Q: What does r²SCAN+rVV10 give for Ca/Ta co-substituted wurtzite GaN with cation-site fractions of 33.3% Ca and 16.7% Ta (zero stress, one Ga24Ca16Ta8N48 special quasirandom structure (SQS))?
A: The effective coordination number of N is 3.1 and the mean bond length of N is 1.991 Å.